Formula, Symmetry, Case, Theory, Remark, Result
In2ScYN4, "Cm, monoclinic", +2% biaxial strain in the (100) plane, revTPSS, -, computed Eg^dir 1.017 eV
Mo4As3P, C2, -1% biaxial strain in the (100) plane, PET-OMat-S (machine-learned potential), -, strain energy 3.985 meV per atom; avg. in-plane stress (+ = tension) -4.061 GPa
α-ScHO2, -, -, r²SCAN+D3(BJ), -, cell volume per atom 9.8 Å³ per atom
wurtzite CuCl, "P6_3mc, hexagonal", +1% uniaxial strain along [1-100], PBE, -, lowest ω_opt(Γ) (< 0 if imaginary) 34.57 cm⁻¹
VHfSi2, "Pmmm, orthorhombic", -, r2SCAN, -, formation enthalpy -0.31 eV per atom
Al2PAs, "Cm, monoclinic", +1% uniaxial strain along [100], PBE, -, cell volume per atom 22.6 Å³ per atom
C54 TiSi2, Fddd, "-2.4% biaxial strain in the (010) plane, other dimensions held", PBEsol, doubtful: it includes the strain energy of another functional's geometry, strain energy 7.236 meV per atom
Zn2MgO3, "Imm2, orthorhombic", -, PBE+D3, -, effective mass of electrons 0.23 m₀
Co2Si, P63/mmc, -, PBEsol, -, density of electronic states g(E) within roughly 0.2 eV on either side of the Fermi level 0.849 states/eV per atom
PbBa2P2, "Cmc2_1, orthorhombic", -, PBEsol, -, cell volume per atom 31.2 Å³ per atom
IrMoSi, "F-43m, cubic", on the lattice of MoCoSi, LDA, -, density of electronic states g(E) within roughly 0.2 eV on either side of the Fermi level 0.594 states/eV per atom; mean magnitude of the group velocity on the Fermi surface 4.733 10⁵ m/s
ZrLi2F6, "P-31m, trigonal", "+1% biaxial strain in the (0001) plane, other dimensions held", RPBE, doubtful, effective mass of electrons 5.07 m₀
NbHfY2, "Pmm2, orthorhombic", -, PET-MAD-S 1.6 (machine-learned potential), -, formation enthalpy 0.27 eV per atom
CdSnO2, "P4mm, tetragonal", -, HSE06@PBE, -, computed Eg 1.01 eV
TaAlBa2O6, "P4/mmm, tetragonal", -, revTPSS, -, formation enthalpy -3.02 eV per atom
NbTaN2, "P-6, hexagonal", -, TPSS, doubtful: it includes the strain energy of another functional's geometry, formation enthalpy -1.13 eV per atom
h-BN, P63/mmc, +1% biaxial strain in the (0001) plane, GLLB-SC, -, effective mass of electrons 0.67 m₀
ZrSiC2, "P6_3mc, hexagonal", -, PBEsol, -, cell parameter a 3.286 angstrom; c-axis length 11.24 angstrom; crystal density 4.531 g/cm³; average nearest-neighbor distance 1.971 angstrom; shortest Si–neighbor distance in the first coordination shell 1.898 angstrom; longest Si–X distance (X = first-shell neighbor) 1.977 angstrom
SiO2, "P1, triclinic", +1% biaxial strain in the (001) plane, Tersoff (force field), -, strain energy 1.015 meV per atom; avg. in-plane stress (+ = tension) 0.880 GPa
defect chalcopyrite CdAl2S4, I-4, at 4 GPa, PBEsol, -, volume strain εV -7.913 %
AlGa2Sb3, "C2/m, monoclinic", -2% biaxial strain in the (001) plane, r2SCAN, -, density of electronic states g(E) within roughly 0.2 eV on either side of the Fermi level 0.344 states/eV per atom; strain energy 7.566 meV per atom; avg. in-plane stress (+ = tension) -2.441 GPa
Pb2Au6NiK4, "R-3m, rhombohedral", -, PBE, -, cell parameter a 7.018 angstrom; c-axis length 28.52 angstrom
Sn3Mg5Na2, "I4/mmm, tetragonal", -, PET-OMAD-S (machine-learned potential), -, elastic stiffness c44 10.77 GPa
Sn2O3H2, "R-3, rhombohedral", -, r²SCAN+D3(BJ), "doubtful: the cells may differ in a second way, such as a distortion that only some of them made, so their differences needn't come from the stated change", mean Sn-site bond distance (CN = 4) 1.916 angstrom